tetragonal ordered In0.5Al0.5P (P-4m2, No. 115), Er substituting for Al; DFT-HSE06; distance from the Er atom to its nearest neighbour, P (charge 0): 2.66 Å; displacement of the Er atom from the lattice site (charge 0): 0.01 Å